1. trigonal Fe4GeSi [P3m1, no. 156]: r²SCAN incompressibility 163 GPa
2. orthorhombic Sr3Fe2B4C4AsP [Pcca, no. 54]: r²SCAN incompressibility 105 GPa